Computed values

[r2SCAN] (012) GaBa₃LiP₂H₂S surface (space group Pmm2) (remark: may be polar): surface energy = 0.6 J/m^2